Crystal	Symmetry	Case	Functional	Remark	Result	experiment
VTcSi<sub>4</sub> (vanadium technetium silicide)	No. 11	H<sub>i</sub>	r²SCAN	-	E<sub>b</sub> of one added H atom -0.74 eV; excess volume of the cell with one added H atom over the pristine cell 2.3 Å^3; total magnetic moment of the cell with one extra H atom relative to the pristine cell 0.00 μ_B	-
SnHgCuAgS<sub>4</sub>	No. 82	-	r²SCAN	-	magnetic moment per atom 0.00 μ_B/atom	-
Zr<sub>2</sub>CN<sub>4</sub>	No. 71	-	r²SCAN	-	G 33 GPa; Young's modulus (Y) 92 GPa	-
TiCu<sub>2</sub>Ga<sub>7</sub> intermetallic	No. 139	-	r²SCAN	-	V/N 15.7 Å^3/atom	-
TaLi<sub>6</sub>Sb<sub>17</sub>O<sub>48</sub>(01-1) slab	No. 1	-	r²SCAN	may be polar	specific surface energy 1.69 J/m2	-
PdGe<sub>64</sub> (palladium germanide)	No. 166	-	r²SCAN	-	magnetic moment per atom 0.00 μ_B/atom	-
Mo<sub>3</sub>N<sub>2</sub> (molybdenum nitride)	No. 194	(10-10)-oriented surface, slab: large	RPBE	-	adsorption energy of atomic hydrogen at the GGA-RPBE level -1.00 eV; adsorption energy of atomic nitrogen at the GGA-RPBE level -2.03 eV; hydrogen adsorption energy minus nitrogen adsorption energy calculated with the RPBE functional 1.03 eV	-
ordered MoGe<sub>0.75</sub>Si<sub>1.25</sub>	No. 129	compare: mixture	RPBE against the same mixture relaxed again	-	RPBE reaction energy for formation from the competing phases 25 meV atom⁻¹	-
Ca6C32F7	R3	-	r²SCAN	-	V/N 12.0 Å^3/atom	-
MgSiO<sub>3</sub>	No. 12	-	GGA-PBEsol	-	heat of formation -2.84 eV per atom	MgSiO3 (I): formation enthalpy = -1548.9 kJ/mol (298.15 K, HF solution calorimetry)
NbRu intermetallic	No. 123	-	r²SCAN	-	mass density 10.19 g/cc; cohesive energy 6.58 eV per atom; total density of states (TDOS) at E<sub>F</sub> 1.14 per eV per atom	-
In2Ga7Te9	C2/m	-	r²SCAN+rVV10	-	magnetic moment per atom 0.00 μ_B/atom	-